Simulation summary

sphalerite-structure GaN:(Zn,Mo) with 25 at.% Zn and 8.33 at.% Mo relative to all cations, stress-free, one quasi-random Ga32Zn12Mo4N48 cell by r2SCAN+rVV10 -> effective coordination number around Ga 3.9, d_mean(Ga), bond length 1.943 angstrom, effective coordination number around Zn 3.8, d_mean(Zn), bond length 2.008 angstrom, effective coordination number around Mo 4.0, d_mean(Mo), bond length 1.870 angstrom
zinc blende GaN with Cr on 4.17% of the cation sites, stress-free, one quasi-random Ga46Cr2N48 cell by r2SCAN+rVV10 -> effective coordination number around Ga 4.0, d_mean(Ga), bond length 1.945 angstrom, effective coordination number around Cr 4.0, d_mean(Cr), bond length 1.960 angstrom, effective coordination number around N 4.0, d_mean(N), bond length 1.945 angstrom
GaN in the flat-layer P6_3/mmc-type hexagonal structure (planarity imposed), 8.33% of cation sites occupied by Cr, stress-free, one quasi-random Ga44Cr4N48 cell by r2SCAN+rVV10 -> effective coordination number around Ga 3.7, d_mean(Ga), bond length 1.949 angstrom, effective coordination number around Cr 4.8, d_mean(Cr), bond length 2.027 angstrom, effective coordination number around N 3.7, d_mean(N), bond length 1.955 angstrom